Computed values

| Crystal | Space group | Theory | Mean radius of the first coordination shell around the bromine site [Å] |
|---|---|---|---|
| Rb2PbBr4 | C2/m | DFT (r2SCAN) | 3.042 |
| C6H2Br4 | P21/c | rVV10 | 1.916 |